PBEsol on HSE06 geometries gives the Si_Zr-Cl_O complex in monoclinic zirconium dioxide (space group No. 14) (charge 0, spin 1/2, on the O site with 3 Zr at a mean 2.09 Å, about C1 symmetry, nucleus: Cl with 1 Si at 2.35 Å, 2 Zr at 2.54 Å and 1 O at 2.70 Å, part of the defect, 2.54 Å from the atom with the most spin) (remark: this charge is never the stable one) a quadrupole coupling eQVzz/h of ³⁵Cl of -21.1 MHz and a net spin on the atom (in its Voronoi cell) of 0.009 electrons.
HSE06 hybrid DFT gives Cl on C's site next to Ti on Si's site in 4H-SiC (space group P63mc) (4H polytype, charge -1, spin 1, on the quasi-cubic site of C and the quasi-cubic site of Si, about Cs symmetry, nucleus: Cl with 2 Si at 2.22 Å and 1 Ti at 2.37 Å, part of the defect, 2.37 Å from the atom with the most spin) a quadrupole coupling eQVzz/h of ³⁵Cl of 21.9 MHz, a field-gradient asymmetry η of 0.70, a net spin on the atom (in its Voronoi cell) of 0.075 electrons, a net s spin on the atom (in its PAW sphere) of -0.001 electrons, a net p spin on the atom (in its PAW sphere) of -0.016 electrons and a net d spin on the atom (in its PAW sphere) of 0.028 electrons.
HSE06 hybrid DFT predicts that the Ge_Al-Cl_O complex in alpha-aluminum oxide (charge -1, spin 1/2, about C1 symmetry, nucleus: Cl with 3 Al at 2.12 to 2.22 Å and 1 Ge at 2.65 Å, part of the defect, 2.65 Å from the atom with the most spin) (remark: the sign means little, as η is near 1) has a quadrupole coupling eQVzz/h of ³⁵Cl of 16.9 MHz and a field-gradient asymmetry η of 0.92.